First-principles data

Within binary-encounter-Bethe (BEB) theory on Hartree-Fock orbitals with an ωB97M-V threshold, gaseous BO2 (name: boron dioxide) (remark: not checked against measurements) is found to have a total electron-impact ionization cross section at 15 eV of 0.114 Å² and a total electron-impact ionization cross section at 20 eV of 0.603 Å².
gaseous SiF3O (name: trifluorosiloxy radical) was studied in binary-encounter-Bethe (BEB) theory on G0W0 levels//ωB97X-D3(BJ) (remark: not checked against measurements), where its total electron-impact ionization cross section at 15 eV equals 0.0244 Å², its total electron-impact ionization cross section at 20 eV equals 0.703 Å², its total electron-impact ionization cross section at 30 eV equals 2.82 Å², its total electron-impact ionization cross section at 50 eV equals 5.22 Å², its total electron-impact ionization cross section at 70 eV equals 6.26 Å² and its total electron-impact ionization cross section at 100 eV equals 6.76 Å².